Simulation summary

Crystal  Symmetry  Functional  Remark  Result
As2HfRh2Zr  P-4m2  BEEF-vdW  without LO-TO splitting  highest Γ-point phonon frequency 222 cm^-1
Ag3Au  I4/mmm  r²SCAN  -  ρλ perpendicular to the c-axis 9.849 10⁻¹⁶ Ω m²; ρλ product along [001] 9.241 10⁻¹⁶ Ω m²